Calculated properties

compound & symmetry & theory & result \\
\hline
Li$_{2}$BiNpTe$_{4}$ & P2/m & r2SCAN+rVV10 & sizes of spin moments (with spin-orbit coupling, Np) 3.69 μB \\
NiThF6 & Fm-3m & r2SCAN+U & sizes of spin moments (with spin-orbit coupling, Ni) 1.76 μB \\
Tl$_{2}$CuPdCl$_{6}$ & I4/mmm & r2SCAN & sizes of spin moments (with spin-orbit coupling, Pd) 0.40 μB; net spin moment (with spin-orbit coupling) 0.54 μB per formula unit \\
Fr$_{2}$AgF$_{4}$ & Cmce & r2SCAN & sizes of spin moments (with spin-orbit coupling, Ag) 0.56 μB; net spin moment (with spin-orbit coupling) 0.99 μB per formula unit \\
CaCoNp$_{2}$N$_{4}$ & Cmcm & r2SCAN & sizes of spin moments (with spin-orbit coupling, Co) 1.83 μB; sizes of spin moments (with spin-orbit coupling, Np) 2.16 μB; sizes of spin moments (with spin-orbit coupling, N) 0.17 μB; net spin moment (with spin-orbit coupling) 2.74 μB per formula unit \\
Ag$_{2}$Ta$_{2}$O$_{7}$ & Fd$\bar{3}$m & r2SCAN & sizes of spin moments (with spin-orbit coupling, Ag) 0.41 μB; net spin moment (with spin-orbit coupling) 1.97 μB per formula unit \\
CrPuO6 & C2 & r2SCAN+rVV10 & sizes of spin moments (with spin-orbit coupling, Pu) 1.52 μB; net spin moment (with spin-orbit coupling) 1.89 μB per formula unit \\
V$_{4}$SbSe$_{8}$ & I$\bar{4}$m2 & r2SCAN & sizes of spin moments (with spin-orbit coupling, V) 1.83 μB; net spin moment (with spin-orbit coupling) 7.80 μB per formula unit \\
Ni3Pt12Cu & P4/mmm & r2SCAN & sizes of spin moments (with spin-orbit coupling, Ni) 1.03 μB \\
Hf$_{5}$Co$_{4}$Pd & P4/mmm & r2SCAN & sizes of spin moments (with spin-orbit coupling, Hf) 0.15 μB; sizes of spin moments (with spin-orbit coupling, Co) 1.48 μB \\
KNpVCl$_{6}$ & P$\bar{3}$1c & r2SCAN+U & sizes of spin moments (with spin-orbit coupling, Np) 3.58 μB; sizes of spin moments (with spin-orbit coupling, V) 2.51 μB; net spin moment (with spin-orbit coupling) 6.87 μB per formula unit \\
Na$_{4}$Sc$_{3}$NpS$_{8}$ & R$\bar{3}$m & r2SCAN & sizes of spin moments (with spin-orbit coupling, Np) 3.30 μB \\
NaPuO2(CO3) & P63/mmc & r2SCAN+U & sizes of spin moments (with spin-orbit coupling, Pu) 2.33 μB \\
CrFe2Pt9 & P4/mmm & r2SCAN & sizes of spin moments (with spin-orbit coupling, Cr) 3.27 μB; sizes of spin moments (with spin-orbit coupling, Fe) 3.56 μB \\
PbEuTeO$_{6}$ & P312 & r2SCAN & sizes of spin moments (with spin-orbit coupling, Eu) 6.42 μB \\
AuV2O6 & C2/c & r2SCAN+U & sizes of spin moments (with spin-orbit coupling, Au) 0.30 μB \\
VMoPt4 & P4/mmm & r2SCAN & sizes of spin moments (with spin-orbit coupling, V) 1.29 μB \\
V$_{2}$Pd$_{6}$Au & Fmmm & r2SCAN & sizes of spin moments (with spin-orbit coupling, V) 1.71 μB \\
NaBaIr & R$\bar{3}$m & r2SCAN & sizes of spin moments (with spin-orbit coupling, Ir) 0.51 μB \\
CsPdNpSe$_{3}$ & Cmcm & r2SCAN+rVV10 & sizes of spin moments (with spin-orbit coupling, Pd) 0.26 μB; sizes of spin moments (with spin-orbit coupling, Np) 2.91 μB; net spin moment (with spin-orbit coupling) 2.35 μB per formula unit \\
PdAuF$_{6}$ & P$\bar{1}$ & r2SCAN & sizes of spin moments (with spin-orbit coupling, Au) 0.48 μB \\
Ti$_{4}$Pt$_{3}$Cu$_{4}$ & Immm & r2SCAN & sizes of spin moments (with spin-orbit coupling, Ti) 0.33 μB \\
YMnAu$_{4}$ & P4/mmm & r2SCAN & sizes of spin moments (with spin-orbit coupling, Mn) 4.26 μB \\
PbMn2I6 & C2/m & r2SCAN+U+rVV10 & sizes of spin moments (with spin-orbit coupling, Mn) 4.64 μB \\